ωB97X-D3(BJ) predicts that the product complex of the gas-phase ligand exchange IrF6 + AlCl3 → IrClF5 + AlCl2F (quartet) has a Mayer bond index of the additional F–Cl bond joining the two reactants of 0.13, a Hirshfeld partial charge summed over the first reactant's atoms of -0.43 e and a net spin population on the first reactant fragment of 1.67.